First-principles data

| formula | system | functional | remark | bond length of the newly formed Hf–F bond in the product state [angstrom] | bond length of the newly formed O–H bond in the product state [angstrom] |
|---|---|---|---|---|---|
| fluorinated monoclinic HfO2(001), with 7.6 bridging F per nm² | etch step *HfF2 + *O + HF(g) + H2O(g) → *HfF2-F + *O-H + H2O(g) (HF splitting its H-F bond over HfF2 and O, with H2O as the proton's relay), 1.06 nm² cell | r²SCAN+rVV10 | the surface is metastable, as it has a lower form | 1.92 | 0.97 |